First-principles data

According to r²SCAN, triclinic LaRhZn11 (space group P-1, No. 2) has a lattice parameter a of 5.075 Å, a b-axis lattice constant of 6.826 Å and a lattice constant c of 6.840 Å.

According to r²SCAN, Hf2Mo4CN5 (space group C2) has a lattice parameter a of 8.799 Å, a b-axis lattice constant of 5.088 Å and a lattice constant c of 6.440 Å.

According to rVV10, a rhodium-on-hafnium substitution (10-fold site) in tetragonal Hf3Te2 (space group I4/mmm, No. 139) (1/15 substitution) has a lattice parameter a of 3.676 Å, a lattice constant c of 18.73 Å, a mean dopant-site bond length (CN = 10) of 3.043 Å and a relative change in mean atomic volume of -1.223 %.

At the r²SCAN level, tetragonal AlMnNi6 (space group P4/mmm, No. 123) shows a lattice parameter a of 5.006 Å, a lattice constant c of 3.537 Å, a ρ of 8.132 g/cm³, a mean nearest-neighbor separation of 2.496 Å and an average distance d_avg from Al to the 12 nearest atoms of 2.498 Å.

According to r²SCAN, monoclinic ordered CdS0.6Te0.4 (space group Cm, No. 8) has a lattice parameter a of 7.480 Å, a b-axis lattice constant of 21.85 Å and a lattice constant c of 4.346 Å.

Experimentally, LuVO4 (I41/amd) has a = 7.024, c = 6.229 Å (zircon-type, single crystal, 296 K, single-crystal X-ray diffraction). At the HSE06 level, zircon-type lutetium orthovanadate (space group I41/amd, No. 141) shows a lattice parameter a of 7.036 Å and a lattice constant c of 6.210 Å.

According to r²SCAN, tetragonal AlCo2Fe (space group I4/mmm, No. 139) has a lattice parameter a of 4.000 Å, a lattice constant c of 5.661 Å, a ρ of 7.357 g/cm³, a mean nearest-neighbor separation of 2.450 Å and an average distance d_avg from Al to the 8 nearest atoms of 2.450 Å.

According to r²SCAN, rhombohedral AgBaPdZn (space group R3m, No. 160) has a lattice parameter a of 4.517 Å, a lattice constant c of 16.86 Å, a ρ of 6.972 g/cm³, a mean nearest-neighbor separation of 2.810 Å and a shortest interatomic distance d_min of 2.626 Å.

At the r²SCAN level, an antimony-on-sulfur substitution in rhombohedral HgIn4P4S (space group R3m, No. 160) (1/4 substitution) shows a lattice parameter a of 4.181 Å, a lattice constant c of 51.84 Å, a mean dopant-site bond length (CN = 4) of 2.748 Å and a relative change in mean atomic volume of 1.357 %.

At the r²SCAN level, orthorhombic strontium lutetium oxide (SrLu2O4) (space group Fddd, No. 70) shows a lattice parameter a of 9.625 Å, a b-axis lattice constant of 9.626 Å and a lattice constant c of 9.640 Å.

At the r²SCAN level, tetragonal Co2FeNi2 (space group I4mm, No. 107) shows a lattice parameter a of 2.476 Å and a lattice constant c of 17.72 Å.

At the r²SCAN level, HfCoAs (space group Pnma) shows a lattice parameter a of 6.431 Å, a b-axis lattice constant of 3.797 Å, a lattice constant c of 7.194 Å, a ρ of 11.81 g/cm³, a mean nearest-neighbor separation of 2.481 Å and a shortest interatomic distance d_min of 2.371 Å.

At the r²SCAN level, trigonal NiP2Si (space group P3m1, No. 156) shows a lattice parameter a of 3.471 Å, a lattice constant c of 6.395 Å, a ρ of 3.701 g/cm³, a mean nearest-neighbor separation of 2.215 Å and a shortest interatomic distance d_min of 2.175 Å.

At the r²SCAN level, Sn substituting for Sc (15-fold site) in Sc5Si3 (space group P63/mcm) (1 in 20) shows a lattice parameter a of 7.882 Å, a lattice constant c of 5.829 Å, a mean dopant-site bond length (CN = 15) of 3.298 Å and a relative change in mean atomic volume of -0.242 %.

According to r²SCAN, orthorhombic CuO3Pb2 (space group Immm, No. 71) has a lattice parameter a of 3.496 Å, a b-axis lattice constant of 3.960 Å, a lattice constant c of 13.08 Å, a ρ of 9.648 g/cm³, a mean nearest-neighbor separation of 2.151 Å and an average distance d_avg from Pb to the 7 nearest atoms of 2.639 Å.

At the r²SCAN level, V substituting for Hf in a sheet of HfTaS2Se2 (1 in 6) shows a lattice parameter a of 3.558 Å, a b-axis lattice constant of 6.207 Å, a geometric thickness (center to center of the outermost atoms) of 3.141 Å, a mean dopant-site bond length (CN = 6) of 2.558 Å and a relative change in area per atom of 0.100 %.